Calculated properties

amorphous indium-zinc oxide (5:1 In:Zn), O atom (bonded to 3 In and 1 Zn; to 4 In without the defect; 2.79 Å from the defect) at an O vacancy holding one H (charge -1; as H on metal; the missing O was bonded to 4 In; nearest metals In at 1.9 Å, In at 2.0 Å, In at 2.3 Å, In at 2.9 Å and Zn at 3.7 Å)
functional: LAK on r2SCAN geometries
remark: such values missed their lab check; a learned potential made the glass; it may ionize in a larger cell; metals trap two of the electrons, and in HSE06 such forms are almost never as stable as charge +1
¹⁷O quadrupole coupling constant (C_Q): 2.37 MHz